Computed values

HSE06-D3(BJ)//r2SCAN+rVV10 gives the reaction NH2* + Hhfac → hfac* + NH3 (Hhfac = hexafluoroacetylacetone (enol)) on amorphous Si3N4 with 4.3×10¹⁴ cm⁻² NH2 and 4.3×10¹⁴ cm⁻² NH (1.16 nm² periodic slab model) (remark: r2SCAN+rVV10 missed its lab check on barriers; a lower path may exist; its edge-sharing tetrahedra may be unusually reactive; one patch of a glass that a learned potential made; the slab has a lower form) an activation barrier from the adsorbed state of 0.76 eV and a TS energy relative to separated reactants of 0.01 eV.
HSE06-D3(BJ)//r2SCAN+rVV10 gives the etch step (*Si)3SiH + H2O(g) + H2O(g) → (*Si)3Si(OH) + H2(g) + H2O(g) (H2O replacing H, with a second H2O as the proton's relay) on Si(111), with one H on each top Si atom (1.15 nm² cell) (remark: r2SCAN+rVV10 missed its lab check on barriers) an activation energy from the adsorbed state of 1.26 eV, a TS energy relative to separated reactants of 0.80 eV, a reverse reaction barrier with the products still adsorbed of 1.61 eV and an overall barrier including desorption (largest rise from any state to a later one) of 1.26 eV.
r2SCAN+rVV10 predicts that the etch step (*O)SiF3 + *Si-F → *O-*Si + SiF4(g) (SiF4 leaving, with a neighbour's F; once the site has reacted with 2 HF) on (101) surface of α-cristobalite SiO2 with 4.9 F/nm² (in-plane supercell area: 1.63 nm2) (remark: this method missed its lab check on barriers; a lower path may exist) has a ΔE‡ of 3.03 eV and a reverse reaction barrier with the products still adsorbed of 0.36 eV.
ωB97M-V//r2SCAN+rVV10 gives the reaction O-H* + SiH2(NEt2)2 → O-SiH2(NEt2)* + HNEt2 (first ligand exchange) on hydroxylated alpha-Al2O3 (0001) surface with 15.3 bridging OH groups per square nanometre (1.37 nm² simulation cell) (remark: r2SCAN+rVV10 missed its lab check on barriers) an activation energy from the adsorbed state of 0.77 eV, a transition state energy with respect to the isolated reactants of -0.09 eV, a reverse activation barrier measured from the adsorbed final state of 1.39 eV and an overall energy barrier including desorption (largest rise from any state to a later one) of 0.77 eV.
RPBE//r2SCAN+rVV10 gives the reaction SiH2* → SiH* + H* (decomposition of an adsorbed fragment; the group's H moves to a surface Si atom that is bonded to its site) bridging neighbouring atoms of two dimers in one row (Si and Si) on Si(001)-2×1 surface with a single subsurface Ge atom beneath the reactive site, otherwise clean (2.36 nm² simulation cell) (remark: r2SCAN+rVV10 missed its lab check on barriers; a state with two lone dangling bonds may have a lower, spin-polarized form) a forward reaction barrier, E_a,fwd of 0.78 eV and a reverse barrier of 0.63 eV.